DFT results

r2SCAN on HSE06 geometries gives a nearest-neighbor B(Si)–As(Si) pair in alpha-quartz silica (P3_221) (charge +1, spin 1/2, about C1 symmetry, nucleus: O with 2 Si at 1.61 to 1.63 Å, 2.63 Å from the atom with the most spin) (remark: HSE06, which gave the structure, may spread the hole too far; in a test radical the isotropic part was over 25% off the all-electron value) a ¹⁷O hyperfine coupling (Axx + Ayy + Azz)/3 of -11.6 MHz and an anisotropic ¹⁷O hyperfine coupling constant b (A∥ = a + 2b) of -8.33 MHz. PBEsol on HSE06 geometries gives the point defect La(Hf) in monoclinic hafnium oxide (charge +1, spin 1, about C1 symmetry, nucleus: O with 3 Hf at 2.08 to 2.25 Å and 1 O at 2.29 Å, 2.29 Å from the atom with the most spin) (remark: a lower, rearranged state exists) a ¹⁷O hyperfine coupling (Axx + Ayy + Azz)/3 of -14.7 MHz, an anisotropic ¹⁷O hyperfine coupling constant b (A∥ = a + 2b) of -27.3 MHz, a ¹⁷O quadrupolar coupling constant CQ of -5.32 MHz and a spin-up minus spin-down electron count in the atom's Voronoi cell of 0.355 electrons.